Simulation summary

Co3Ir5 (Cmmm) by r²SCAN (remark: metallic, and in good metals electrons carry most of the heat) => bulk over shear modulus 1.75, longitudinal sound speed 5.25 km/s, transverse sound speed 2.99 km/s, mean sound speed 3.32 km/s, Debye temperature 419 K, minimum lattice thermal conductivity 1.1 W/(m K)
V3AlB4 (No. 47) by r²SCAN => permittivity at 633 nm (ε1) 9.9, permittivity at 633 nm (ε2) 21
GdNi2O4 (Fd-3m), 155Gd Mössbauer spectrum by r²SCAN => isomer shift against a source in SmPd3 (Gd) 0.31 mm/s, quadrupole coupling (Gd) 0.00 mm/s
TlCrAsO6 (No. 5) by r²SCAN => field gradient Vzz (Tl) -7.15 ×10²¹ V/m², field gradient's asymmetry (Tl) 0.56, field gradient Vzz (Cr) -7.09 ×10²¹ V/m², field gradient's asymmetry (Cr) 0.02, quadrupole coupling size (Cr) 25.7 MHz, highest NQR line (Cr) 12.9 MHz